DFT results

Crystal & Space group & Method & Mixing enthalpy with respect to Pmc21 In2NP and Pmc21 Al2NP [meV/atom] \\
\hline
monoclinic In3AlN2P2 & #8 & DFT (PBE) & 43.02 \\